Simulation summary

Q: What does HSE06 on r2SCAN geometries give for an O atom (bonded to 1 In and 2 Ga at 1.82 to 2.19 Å) in non-crystalline InGaZnO₄ (defect-free, melt-quenched sample 7) (remark: such values missed their lab check; a learned potential made the glass)?
A: The quadrupole coupling C_Q of ¹⁷O is 5.20 MHz.